First-principles data

orthorhombic NiSiTi(001) surface, 3.5 Å thick
functional: SevenNet-0 (machine-learned potential)
surface energy: 2.10 J m-2

ordered Sn0.5Si0.5O2(100) surface (P21, monoclinic), 9.3 Å thick
functional: rSCAN
remark: doubtful: it includes the strain energy of another functional's geometry
surface energy: 0.40 J m-2